Computed values

| Compound | Case | Method | Remark | Cell volume per cation [Å³] | Mean polar displacement of the anions from their fluorite sites [Å] |
|---|---|---|---|---|---|
| polar orthorhombic (Pca21) Hf0.25Zr0.75O2 with Gd on 12.5% of the cation sites and compensating vacancies on 3.12% of the O sites | stress-free, one quasi-random Zr21Hf7Gd4O62 cell | r2SCAN+rVV10 | the polar phase is strongly distorted; a more distorted form of the stress-free polar phase is lower | 34.48 | 0.181 |